Computed values

Within r²SCAN, Ca₃PdPt₈ [R3m] is found to have a product of resistivity and electron mean free path along the least favourable axis of 18.0 ×10⁻¹⁶ Ω m².